Computed values

* InZnZr2 (space group Pmmm): HSE06 polycrystalline shear wave velocity 2.497 km s⁻¹, Debye temperature from elastic constants 304.8 K
* AlLaNY2 (space group P4/mmm): r2SCAN polycrystalline shear wave velocity 3.406 km s⁻¹, Debye temperature from elastic constants 392.2 K
* Au9Hf2Ti (space group P-3m1): MACE-MPA-0 (machine-learned potential) polycrystalline shear wave velocity 1.143 km s⁻¹, Debye temperature from elastic constants 146.5 K
* I4K2LiTl (space group P2/m): PBEsol polycrystalline shear wave velocity 1.283 km s⁻¹, Debye temperature from elastic constants 126.4 K
* Ag2S3SeSiSr (space group P1): PBEsol polycrystalline shear wave velocity 1.921 km s⁻¹, Debye temperature from elastic constants 229.7 K
* Al2GaN3 (space group C222): PBEsol polycrystalline shear wave velocity 5.183 km s⁻¹, Debye temperature from elastic constants 776.5 K
* AuBaTe3Y (space group Cmcm): PBEsol polycrystalline shear wave velocity 1.585 km s⁻¹, Debye temperature from elastic constants 168.7 K
* Hf3N6Na2Zr (space group Cm): PBEsol polycrystalline shear wave velocity 3.288 km s⁻¹, Debye temperature from elastic constants 467.5 K
* Lu3ScC2F4 (space group Cm): SevenNet-l3i5+D3(BJ) (machine-learned potential) polycrystalline shear wave velocity 2.164 km s⁻¹, Debye temperature from elastic constants 298.5 K
* BeCd4Te6Zn (space group Cm): PBEsol polycrystalline shear wave velocity 1.753 km s⁻¹, Debye temperature from elastic constants 186.8 K
* AlGaInSb3 (space group Cm): PBEsol polycrystalline shear wave velocity 2.256 km s⁻¹, Debye temperature from elastic constants 238.7 K
* NbRuTaV (space group Imma): PET-OMAD-S (machine-learned potential) polycrystalline shear wave velocity 2.626 km s⁻¹, Debye temperature from elastic constants 353.2 K
* Co3IrSb4TeSe3 (space group R3): PBEsol polycrystalline shear wave velocity 3.024 km s⁻¹, Debye temperature from elastic constants 376.9 K
* Ba2LaLuP4Pd4 (space group C2/m): MACE-MPA-0 (machine-learned potential) polycrystalline shear wave velocity 2.055 km s⁻¹, Debye temperature from elastic constants 244.6 K
* AsFe2PTe2 (space group P-1): MACE-MPA-0 (machine-learned potential) polycrystalline shear wave velocity 3.109 km s⁻¹, Debye temperature from elastic constants 392.6 K
* AlGa2N2P (space group Imm2): PBEsol polycrystalline shear wave velocity 3.998 km s⁻¹, Debye temperature from elastic constants 553.5 K